## the reaction CH2CHCCHCHCHC* → CHCHCCHCHCHC* + H* on Rh(111)
r2SCAN+rVV10//rev-vdW-DF2 results
remark: not checked against measurements; the slab's lower magnetic state isn't used
reaction energy for separately adsorbed reactants and products: -0.20 eV

## CH₂CHCHCH₂O* dissociation to CH₂CHCHCHO* + H* at the (0001) surface of ruthenium
RPBE//rev-vdW-DF2 results
remark: not checked against measurements
reaction energy for separately adsorbed reactants and products: -0.40 eV

## surface step Ta(CH₃O)₅* + H* ⟶ Ta(CH₃O)₄* + CH₃OH* on Al₃Ta(110) terminated by Al
optB88-vdW//rev-vdW-DF2 results
remark: this method puts whole depositions too far uphill
reaction energy for separately adsorbed reactants and products: 0.75 eV

## glassy Al₂O₃, reaction Al-O + HBr → Al-Br + H-O of one molecule with one Al-O bond, attack on the Al of an AlO4 unit at one 1.77 Å bond chosen for a low saddle point, leaving O shared by 3 Al at 91° and 138° to that bond
r2SCAN on r2SCAN+rVV10 geometries results
remark: the same calculation in r2SCAN+rVV10 missed its lab check on reaction energies; a learned potential made the glass; other bonds change too; the search is unsure in glasses with a metal; the molecule falls apart with no barrier; the attacked bond doesn't fully break
energy of the product minus that of the free molecule plus the empty glass: 0.59 eV

## reaction Al(hfac)(CH3)* → Al(CH3)* + hfac* on Al-terminated θ-CuAl2(001), hfac: hexafluoroacetylacetonate
RPBE//rev-vdW-DF2 results
remark: this method puts whole depositions too far uphill; the surface itself rearranges
reaction energy for separately adsorbed reactants and products: 0.34 eV

## decomposition of chemisorbed or physisorbed SiF₃N(CH₃)₂ to surface-bound SiF₂N(CH₃)₂ and F on Ni/Si-terminated NiSi(111)
optB88-vdW//rev-vdW-DF2 results
remark: not checked against measurements
reaction energy for separately adsorbed reactants and products: -1.26 eV

## bare anatase TiO₂(001), etch step HF(g) → F (on 1 Ti) + H (on 1 O) (HF splitting its H-F bond, starting over Ti and O), 1.28 nm^2 surface supercell
rev-vdW-DF2//r2SCAN+rVV10 results
remark: not checked against measurements
energy of reaction, separated reactants to product: -2.40 eV

## reaction C₂H₄* + O* → CH₂CH* + OH* on the Ir(211) surface
r2SCAN+rVV10//rev-vdW-DF2 results
remark: not checked against measurements
reaction energy for separately adsorbed reactants and products: -0.18 eV

## H atom transfer from adsorbed CH₃CH(CH₃)O to the Al-terminated Al₃Ti(110) surface, leaving CH₃C(CH₃)O*
RPBE//rev-vdW-DF2 results
remark: not checked against measurements
reaction energy for separately adsorbed reactants and products: 1.36 eV

## bare W(110), reaction MoCl5 → MoCl4* + Cl* at a full inhibitor layer of diethyl disulfide (bound by Et2S2 → 2 C2H5S*; 2.7 per nm²), less one molecule per cell,, 1.48 nm² cell
r2SCAN+rVV10 results
remark: not checked against measurements; the inhibitors move aside, over an unknown barrier
energy change of reaction from isolated reactants to adsorbed products: -6.28 eV

## surface reaction AlH(CH₃)₂(ads) → Al(CH₃)₂(ads) + H(ads) on Al/Ni-terminated NiAl(110) initially covered with CO at 8.5 per nm², cell cross-section 0.94 nm^2
optB88-vdW//rev-vdW-DF2 results
remark: this method puts whole depositions too far uphill; the products may have a lower form, or attract
reaction energy for separately adsorbed reactants and products: -0.19 eV

## reaction Ti(CH3CH(CH3)O)2(NH2)* → Ti(CH3CH(CH3)O)2(NH)* + H* on N/Ti-terminated TiN(100)
RPBE//rev-vdW-DF2 results
remark: this method puts whole depositions too far uphill
reaction energy for separately adsorbed reactants and products: 0.44 eV

## glassy Si₃N₄, reaction Si-N + NH3 → Si-NH2 + H-N of one molecule with one Si-N bond, attack at the Si of one SiN4 unit, 1.74 Å bond taken as typical, leaving N shared by 3 Si at 109° and 130° to this bond
r2SCAN on r2SCAN+rVV10 geometries results
remark: the same calculation in r2SCAN+rVV10 missed its lab check on reaction energies; a learned potential made the glass; other bonds change too; the attacked bond doesn't fully break
energy of the product minus that of the free molecule plus the empty glass: 1.93 eV

## decomposition of chemisorbed or physisorbed CHCNCH to surface-bound CHNCC and H on Al/Co-terminated CoAl(110)
optB88-vdW//rev-vdW-DF2 results
remark: not checked against measurements
reaction energy for separately adsorbed reactants and products: 0.31 eV

## Mo(NH₃)F*-to-Mo(NH₂)(HF)* conversion on Mo/N-terminated beta-Mo₂N(001)
optB88-vdW//rev-vdW-DF2 results
remark: this method puts whole depositions too far uphill
reaction energy for separately adsorbed reactants and products: 0.99 eV

## cleavage of chain-like *C6 into *CCCCC and *C on the Al-terminated (100) facet of RuAl, chain-C6: a chain of bare carbon atoms
optB88-vdW//rev-vdW-DF2 results
remark: not checked against measurements
reaction energy for separately adsorbed reactants and products: 0.40 eV